Calculated properties

We ran r2SCAN on a neutral O vacancy in CoCO3 in R-3c (40-atom cell, from the pure elements) (remark: doubtful: it includes the strain energy of another functional's geometry) and found that its E_f is 5.0 eV. When a Sc-for-Ca substitution (ScCa) (site 1 of 2) in monoclinic Ca₃MnO₄ in #12 (+0.5% (010) biaxial strain ({110} of the parent cubic lattice), 8.33% Sc-doped) is calculated with PBE+U, the total spin moment ms of the cell is 19.07 μ_B and the largest local spin magnetic moment μ_spin is 4.537 μ_B. When monoclinic LaTaO₄ in #13 is calculated with PBEsol, the formation energy per atom is -3.5 eV atom⁻¹. We ran MACE-MPA-0 (machine-learned potential) on SrLa3Si8 in C222 and found that its formation energy per atom is -0.6 eV atom⁻¹. We ran PBEsol on a (001) film of HfC (about 14 Å thick, with Nb for the outermost Hf) and found that its E_vac − EF is 3.8 eV. We ran PBEsol on monoclinic SrCaN in #10 and found that its formation energy per atom is -0.7 eV atom⁻¹. When monoclinic Nb₄P₄SeS₃ in #5 is calculated with PBE (remark: doubtful: it includes the strain energy of another functional's geometry), the formation energy per atom is -0.8 eV atom⁻¹. We ran PBE on an In-for-Sn substitution (InSn) (3-fold site) in rhombohedral Sn₄As₃ in #166 (1 out of 16) (remark: doubtful: the average over energy may be far from the value at the Fermi level itself, and can even change the other way) and found that its density of states within about 0.4 eV of the Fermi energy is 0.369 states/eV per atom. When monoclinic Cs₄SnGeI₁₁Cl in #8 is calculated with r2SCAN, the calculated band gap is 0.2 eV. When a (110) slab of cubic LiPdAgIn in #216 (slab thickness = 9.0 Å) is calculated with PBE (remark: doubtful: it includes the strain energy of another functional's geometry), the surface energy per unit area is 0.9 J m-2. We ran PET-OMAD-S (machine-learned potential) on trigonal ordered Ga₀.₅Al₀.₅N in #156 and found that its volume is 11 Å3/atom. We ran LDA on a (110) slab of tetragonal SrMgScCd in #99 (slab thickness = 7.8 Å) and found that its ⟨dNN⟩ is 3.007 Å, its height difference between the highest and lowest nuclei in the film is 6.074 Å and its smallest interatomic separation is 2.822 Å.